Simulation summary

Crystal; Space group; Method; Result
InP(110)/Sb₂Se₃(100) interface, fit 2; -; r²SCAN+rVV10 with HSE06 band edges; "VBO (InP − Sb₂Se₃) 0.143 eV; CBO (InP − Sb₂Se₃) 0.184 eV"
InS; Pnnm; HSE06; "p-type Fermi surface complexity factor calculated with the HSE06 hybrid functional 2.3; HSE06 hole effective mass along the lightest direction 0.35 mₑ; mh* in the heaviest direction (HSE06) 1.18 mₑ; smallest HSE06 direct gap between the top two valence bands near the band edge 0.51 eV; assured hole Fermi surface complexity factor (HSE06) 2.3; assured hole density-of-states effective mass (HSE06) 1.00 mₑ"